Task: estimate the a hydrogen-like model (on r²SCAN+rVV10's band mass) result for lithium on the zinc site in CdZn2O3 [R3m] (remark: a hydrogen-like estimate).
Answer: defect's acceptor level, above the valence-band top 0.18 eV and defect's deepest level, from the nearer band edge 0.18 eV

Q: What does a hydrogen-like model (on r²SCAN+rVV10's band mass) give for a silver monovacancy in SrAgSF [P4/nmm] (remark: a hydrogen-like estimate)?
A: The defect's acceptor level, above the valence-band top is 0.06 eV and the defect's deepest level, from the nearer band edge is 0.06 eV.

Task: estimate the a hydrogen-like model (on r²SCAN's band mass) result for a copper monovacancy in CuBe2GaTe4 [I-42m] (remark: a hydrogen-like estimate).
Answer: defect's acceptor level, above the valence-band top 0.05 eV and defect's deepest level, from the nearer band edge 0.05 eV

Task: estimate the r²SCAN+rVV10, against HSE06's band edges result for Pd on Ag's site in Ag3AlSb2S6 [R-3].
Answer: defect's acceptor level, above the valence-band top 0.39 eV, defect's deepest level, from the nearer band edge 0.39 eV, peak energy of the acceptor's emission 1.44 eV and defect's classical barrier to capture 3.52 eV